Simulation summary

DFT-HSE06 gives the (H_i + H_i) complex in monoclinic ZrO2 (charge +1, spin 1/2, about C1 symmetry, nucleus: Zr with 7 O at 2.04 to 2.32 Å, 4.0 Å from the atom with the most spin) (remark: hardly checked against measurements for such a metal; this charge is never the stable one; much of the isotropic part may be the PAW potential's error; the isotropic part is numerically unsure by about 3 MHz; the orbital term is left out, and may be large; the isotropic part lacks core polarization) an isotropic ⁹¹Zr hyperfine coupling a of 6.12 MHz.